First-principles data

Y4C4I3Br, sheet by DFT-PBE (remark: doubtful: it includes the strain energy of another functional's geometry) → E_mix (reference: YCI and YCBr sheets of the same type) 1.052 meV atom⁻¹